Simulation summary

1. reaction Ir(MeCp)(cod)* → Ir(cod)* + (MeCp)* on Ir(211) precovered with 7.7 O per nm², 1.82 nm² cell, cod: 1,5-cyclooctadiene: harmonic transition-state theory on r2SCAN+rVV10//rev-vdW-DF2 (remark: the same calculation in rev-vdW-DF2 missed its lab check on clean surfaces' barriers; an adsorbed state may be short-lived; may be too fast, as any rise to the separated fragments isn't counted) decadic logarithm of the forward rate coefficient in s⁻¹ at 200 °C 12.2, decadic logarithm of the forward rate coefficient in s⁻¹ at 300 °C 11.9, decadic logarithm of the forward rate coefficient in s⁻¹ at 400 °C 11.7
2. monoclinic ZrO$_2$, Ti$_\text{Zr}$–C$_\text{O}$ center, charge -1, spin 1/2, on the O site with 4 Zr at a mean 2.21 Å, about C1 symmetry, nucleus: Zr with 6 O at 2.04 to 2.30 Å and 1 C at 2.35 Å, 2.35 Å from the atom with the most spin: r2SCAN on HSE06 geometries (remark: hardly checked against measurements for such a metal; this charge is never the stable one; the isotropic part is numerically unsure by about 3 MHz; the isotropic part lacks core polarization; in a test radical the isotropic part was over 25% off the all-electron value) isotropic component of the ⁹¹Zr hyperfine tensor -68.1 MHz